Computed values

Task: estimate the PW6B95-D3(BJ)//ωB97X-D3(BJ) result for the gas-phase ligand exchange Ni(CH2CHCH2)Cp + AlH3 → NiH(CH2CHCH2) + AlH2Cp (remark: not checked against measurements).
Answer: enthalpy change at 298 K from the separated reactants to the singlet activated complex of step 1 of 2 -14.6 kJ/mol

Task: estimate the PBE0-D3(BJ)//ωB97X-D3(BJ) result for the gas-phase ligand exchange Mo(CH2CHCH2)Cp(CO)2 + Zn(C2H5)2 → Mo(C2H5)Cp(CO)2 + Zn(CH2CHCH2)(C2H5) (remark: not checked against measurements).
Answer: enthalpy change at 298 K from the separated reactants to the singlet activated complex of step 1 of 2 119.2 kJ/mol

Q: What does PBE0-D3(BJ)//ωB97X-D3(BJ) give for the gas-phase ligand exchange Ru(C2H5)Cp(CO)2 + AlCl3 → Ru(C2H5)Cl(CO)2 + AlCpCl2 (remark: not checked against measurements)?
A: The enthalpy change at 298 K from the separated reactants to the singlet activated complex of step 1 of 2 is 35.8 kJ/mol.

Q: What does CCSD(T)//ωB97X-D3(BJ) give for the addition channel of the gas-phase MoO₂Br₂ + NH₃ reaction leading to Mo(NH₂O)(OH)Br₂ (remark: not checked against measurements; part of the path wasn't followed, so the barrier may be higher; its basis overbinds saddles with such heavy atoms, so the barrier is probably too low)?
A: The enthalpy change from the isolated reactants to the transition state of step 1 of 2 on the S = 1 surface at 298 K is 306.1 kJ/mol.

Task: estimate the PBE0-D3(BJ)//ωB97X-D3(BJ) result for the gas-phase ligand exchange Rh(CH2CHCHCH2)Cp + Al(CH3)3 → Rh(CH2CHCHCH2)(CH3) + Al(CH3)2Cp (remark: not checked against measurements).
Answer: enthalpy change at 298 K from the separated reactants to the singlet activated complex of step 1 of 2 57.4 kJ/mol

Task: estimate the PBE0-D3(BJ)//ωB97X-D3(BJ) result for the gas-phase reaction WF6 + Si(NH2)4 → W(NH2)F5 + SiF(NH2)3 (second reactant: a molecular model of an amino group; surface modeled: silicon nitride) (remark: not checked against measurements; part of the path wasn't followed, so the barrier may be higher).
Answer: enthalpy of activation at 298 K measured from the separated reactants along the singlet path 34.7 kJ/mol

Task: estimate the PW6B95-D3(BJ)//ωB97X-D3(BJ) result for the exchange reaction BCl₃(g) + BH₃(g) → BHCl₂(g) + BH₂Cl(g) (remark: not checked against measurements).
Answer: enthalpy change at 298 K from the separated reactants to the singlet activated complex of step 2 of 2 -22.8 kJ/mol

Task: estimate the PW6B95-D3(BJ)//ωB97X-D3(BJ) result for the gas-phase reaction of RuCl₄ with H₂ giving the oxidative-addition product RuH₂Cl₄ (remark: the same calculation in ωB97M-V missed its lab check on activation energies; a ground state's spin is unsure; spin-contaminated; part of the path wasn't followed, so the barrier may be higher; a far lower saddle may exist).
Answer: enthalpy of activation at 298 K measured from the separated reactants along the singlet path 106.3 kJ/mol

Task: estimate the PBE0-D3(BJ)//ωB97X-D3(BJ) result for the gas-phase silylation Pt(MeCp)(CH3)3 + SiH2Cl2 → Pt(SiHCl2)(MeCp)(CH3)2 + CH4 (remark: not checked against measurements; DFT didn't confirm the whole path; part of the path wasn't followed, so the barrier may be higher).
Answer: enthalpy change at 298 K from the separated reactants to the singlet activated complex of step 2 of 2 89.8 kJ/mol

Q: What does PBE0-D3(BJ)//ωB97X-D3(BJ) give for the exchange reaction Co(CH₂CHCH₂)(CO)₃(g) + Al(CH₃)₂Cl(g) → CoCl(CO)₃(g) + Al(CH₂CHCH₂)(CH₃)₂(g) (remark: not checked against measurements; DFT didn't confirm the whole path)?
A: The enthalpy change at 298 K from the separated reactants to the singlet activated complex of step 1 of 2 is 59.8 kJ/mol.

Q: What does r2SCAN-D4//ωB97X-D3(BJ) give for the gas-phase protolysis Ru(EtCp)(dmpd) + HCl → Ru(EtCp)Cl + Hdmpd (Hdmpd: 2,4-dimethyl-1,3-pentadiene, dmpd: 2,4-dimethylpentadienyl) (remark: the same calculation in ωB97M-V missed its lab check on activation energies)?
A: The enthalpy change at 298 K from the separated reactants to the singlet activated complex of step 2 of 2 is 37.7 kJ/mol.

Task: estimate the PW6B95-D3(BJ)//ωB97X-D3(BJ) result for the reaction of IrF₆ with HI to form IrF₅I and HF in the gas phase (remark: the same calculation in ωB97M-V missed its lab check on activation energies; strong spin-orbit coupling is left out).
Answer: transition-state enthalpy at 298 K (relative to the separated reactants, quartet path, step 1 of 2) 3.4 kJ/mol

Task: estimate the r2SCAN-D4//ωB97X-D3(BJ) result for the exchange reaction MoF₆(g) + BCl₃(g) → MoClF₅(g) + BCl₂F(g) (remark: not checked against measurements).
Answer: enthalpy change at 298 K from the separated reactants to the singlet activated complex of step 2 of 2 35.1 kJ/mol

Task: estimate the ωB97M-V//ωB97X-D3(BJ) result for the gas-phase ligand exchange Rh(acac)3 + BH3 → RhH(acac)2 + BH2OC(CH3)(CHC(CH3)(O)) (acac: acetylacetonate) (remark: not checked against measurements).
Answer: enthalpy change at 298 K from the separated reactants to the singlet activated complex of step 1 of 2 3.3 kJ/mol

Task: estimate the r2SCAN-D4//ωB97X-D3(BJ) result for the gas-phase reaction HfCp2Cl2 + SiH(OSiH3)3 → HfHCp2Cl + SiCl(OSiH3)3 (second reactant: a molecular model of a hydride; surface modeled: silica) (remark: not checked against measurements; part of the path wasn't followed, so the barrier may be higher).
Answer: enthalpy of activation at 298 K measured from the separated reactants along the singlet path 85.2 kJ/mol

Q: What does PBE0-D3(BJ)//ωB97X-D3(BJ) give for the exchange reaction B(CH₃)₃(g) + Zn(C₂H₅)₂(g) → B(CH₂CH₃)(CH₃)₂(g) + Zn(C₂H₅)(CH₃)(g) (remark: not checked against measurements)?
A: The enthalpy change at 298 K from the separated reactants to the singlet activated complex of step 2 of 2 is 3.3 kJ/mol.